DFT results

r2SCAN run on InAuSc₄C₂ (P-6m2, #187) finished: number of 3d electrons per scandium atom in filled states = 1.7, number of 5d electrons per gold atom in filled states = 9.7, normalized first moment of the occupied Au 5d projected density of states about EF = -4.93 eV, number of 5s electrons per indium atom in filled states = 1.3, normalized first moment of the occupied In 5s projected density of states about EF = -4.94 eV, number of 5p electrons per indium atom in filled states = 2.4
r2SCAN run on LiNbO3-type LiOsO3 (R3c) finished: bulk modulus divided by modulus of rigidity = 1.70, longitudinal sound velocity = 6.06 km s⁻¹, shear wave velocity = 3.48 km s⁻¹, mean sound speed = 3.87 km s⁻¹, TD = 538 K, amorphous limit of the lattice thermal conductivity = 1.6 W/(m·K)
r2SCAN run on PdCo₂Hf (P4/mmm, #123) finished: mean atomic volume = 14.0 Å3/atom
r2SCAN run on Hf3Zr3ZnSb2 (P-62m) finished: mean atomic volume = 21.4 Å3/atom
r2SCAN run on CaRhGe2 (Cmcm) finished: distance between the nearest rhodium and germanium atoms = 2.41 Å, distance between the nearest calcium and germanium atoms = 3.20 Å
r2SCAN+rVV10 run on C₁₇H₁₅BrO (C2, #5) finished: bulk modulus divided by modulus of rigidity = 2.30, longitudinal sound velocity = 3.41 km s⁻¹, shear wave velocity = 1.79 km s⁻¹, mean sound speed = 2.00 km s⁻¹, TD = 279 K, amorphous limit of the lattice thermal conductivity = 0.85 W/(m·K)
r2SCAN run on Mo₂GaNaO₈ (C2/c, #15) finished: sodium electric field gradient (Vzz) = 0.57 ×10²¹ V/m², EFG asymmetry (Na) = 0.67, absolute value of eQV_zz/h at the sodium nucleus = 1.42 MHz, highest Na NQR frequency = 0.762 MHz, gallium electric field gradient (Vzz) = 2.75 ×10²¹ V/m², EFG asymmetry (Ga) = 0.23
r2SCAN run on TlTi₂P₃O₁₂ (R-3c, #167) finished: distance between the nearest phosphorus and oxygen atoms = 1.53 Å, distance between the nearest titanium and oxygen atoms = 1.94 Å, distance between the nearest thallium and oxygen atoms = 2.86 Å
r2SCAN run on eta-InCu₂ finished: Drude plasma frequency = 7.41 eV, RMS Fermi velocity = 13.4 ×10⁵ m/s, resistivity–mean free path product (ρλ) = 12.1 ×10⁻¹⁶ Ω m², minimum plasma frequency = 6.16 eV, highest plasma frequency ωp in any direction = 7.96 eV, product of resistivity and electron mean free path along the most favourable axis = 10.6 ×10⁻¹⁶ Ω m²
r2SCAN run on Cu₃GeO₄ (Pmn2₁, #31) finished: d ln μ/d ln V of the magnetic moment μ = 0.06, hydrostatic bulk modulus = 85.6 GPa
r2SCAN run on Ti3CBi (Cmcm) finished: N(EF) with SOC = 0.58 per eV per atom
r2SCAN run on In₂Zn₉Y (R-3m, #166) finished: reflectivity (450 nm) = 75 %, reflectivity (550 nm) = 74 %, reflectivity (633 nm) = 74 %, reflectivity (650 nm) = 74 %
r2SCAN run on PbAgNaF₆ (P4₂nm, #102) finished: formation energy from the elements = -2.14 eV atom⁻¹
r2SCAN run on calcium sulfite (P2₁/m, #11) finished: mean Bader effective charge QB of Ca = 1.68 e, mean Bader effective charge QB of S = 2.60 e, mean Bader effective charge QB of O = -1.43 e
r2SCAN run on Sn₄Cu₄Dy₃ (Immm, #71) finished: formation energy from the elements = -0.57 eV atom⁻¹
r2SCAN+rVV10 run on SbAs2 (C2/m) finished: absorption cross section per unit volume of a small sphere in water from 400 to 700 nm = 9.8 μm²/μm³, absorption cross section per unit volume of a small sphere in water from 700 to 1350 nm = 6.2 μm²/μm³